orthorhombic La2InSn3Al4 (#38) by MACE-MPA-0 (machine-learned potential) -> min. optical phonon freq. at Γ (imag. as negative) -36.55 cm-1
monoclinic PbSi4O9 (#5) by GGA-PBEsol (remark: without LO-TO splitting) -> highest-frequency Γ mode without LO–TO splitting 1034 cm-1
cubic Zn7Al (#225) by r2SCAN-L -> calculated electronic band gap 0.0 eV
bcc W, uniaxially strained by +1% along [111] by EAM (force field) -> strain energy per atom 1.882 meV atom⁻¹, longitudinal stress in uniaxial tension (+) or compression (−) 3.917 GPa
rhombohedral Al5P3BiSb (#160) by r²SCAN -> min. optical phonon freq. at Γ (imag. as negative) 36.02 cm-1
Sr2RhAl (R3m) by r²SCAN -> DOS near E_F (about ±0.2 eV) 0.641 states/eV per atom, Fermi velocity averaged over the Fermi surface 4.200 10⁵ m/s, intraband plasma frequency ω_p (isotropic average) 3.794 eV, bare in-plane plasma frequency ω_p,ab 4.137 eV, ⟨ρλ⟩ (orientational average) 18.94 10⁻¹⁶ Ω m², in-plane ρλ product 16.97 10⁻¹⁶ Ω m²
cubic Ca6HfSe2S6 (#225) by HSE -> a 11.46 angstrom, calculated density 3.393 g/cm³, mean nearest-neighbour distance 2.736 angstrom
Li3NbO4 (I4/mmm), at 4.5 GPa by r²SCAN -> min. optical phonon freq. at Γ (imag. as negative) -71.72 cm-1, one-third of the trace of the high-frequency dielectric tensor 4.560, n_∞ (orientational average) 2.135
trigonal B5AlN4As2 (#156) by r²SCAN -> calculated density 4.304 g/cm³, mean nearest-neighbour distance 1.654 angstrom, a 2.943 angstrom, c-axis lattice parameter 14.76 angstrom, average distance from the B site to its first coordination shell 1.707 angstrom
BeCd2ZnTe4 (I-4) by GGA-PBEsol -> hole effective mass (harmonic mean over directions) 0.218 m₀, Voigt–Reuss–Hill shear modulus 21.02 GPa, E_Hill 54.98 GPa, elastic stiffness coefficient c11 67.37 GPa, elastic stiffness coefficient c12 39.03 GPa
tetragonal ordered W1.5Mo1.5Pt (#115) by EAM (force field) (remark: without LO-TO splitting) -> highest-frequency Γ mode without LO–TO splitting 181 cm-1
eta-AuSn4 (#68), (010) biaxial strain, ε_∥ = +1.6%, ε_⊥ = 0 by HSE -> DOS near E_F (about ±0.2 eV) 0.408 states/eV per atom, strain energy per atom 4.823 meV atom⁻¹, average in-plane stress (σ_xx + σ_yy)/2 (tensile > 0) 1.906 GPa
orthorhombic ordered BaYAgS2Te0.5Se0.5 (#38) by PET-MAD-S 1.6 (machine-learned potential) -> average volume per atom 27 Å³ per atom
orthorhombic Zr2TiCo6Sn3 (#71) by BEEF-vdW -> magnetic moment per atom 0.5 Bohr magnetons per atom
Ca4TeSF4 (C2/m) by r²SCAN -> avg. NN distance at the Te site (6 neighbors) 3.091 angstrom
monoclinic Hf4NbMoC6 (#12) by HISS (remark: doubtful: the cell and its end members may not have kept one structure) -> formation energy referenced to the P-3m1 phases of Hf2NbC3 and Hf2MoC3 5.352 meV atom⁻¹